Simulation summary

* cubic SrTiO3 (Pm-3m), Cr on Ti's site: G₀W₀@r2SCAN + r2SCAN relaxation energies (remark: less sure for a partly filled d or f shell; the host's gap is unsure; not converged with the cell's size; not checked against measurements) (2+/+) thermodynamic transition level above the valence band edge 0.86 eV